Within DFT (PBEsol), a (001)-oriented orthorhombic NiPt6Mn2 surface [No. 69] (5.8 Å film) (remark: not the ground state) is found to have an average nearest-neighbour interatomic distance of 2.607 Å, a slab thickness d between the centres of the outermost atoms of 3.946 Å and a smallest interatomic separation of 2.598 Å.
tetragonal Ga4Ru5Mn [No. 123] was studied in DFT (PBEsol), where its average volume per atom equals 13.2 Å³/atom.